DFT results

OH-terminated α-quartz SiO<sub>2</sub>(0001) with 9.7 OH nm⁻² as geminal silanols, C atom (in C3H10N, which has no bond to the surface; bonded to 2 H, N and C) of reacted HNEtMe (turned into C3H10N (with H from the slab, with no bond to the surface)), adsorption density 0.70 nm⁻² by HSE06 ΔSCF on r2SCAN+rVV10 geometries (remark: not checked against measurements; other products may be lower) -> core-level C 1s binding-energy shift (relative to C bonded to 2 H, N and C in gaseous HNEtMe) 1.23 eV
bare Si(100), with buckled dimers (p(2×2)), C atom (bonded to H and 2 C; one of 3 alike) of intact adsorbed pyridine, coverage 0.85 per nm² by HSE06 ΔSCF on r2SCAN+rVV10 geometries (remark: not checked against measurements; less sure, as electrons probably drifted into a level that the hole pulls down) -> core-level C 1s binding-energy shift (relative to C bonded to H and 2 C in gaseous pyridine, 1.39 and 1.39 Å from its heavy neighbours) -0.07 eV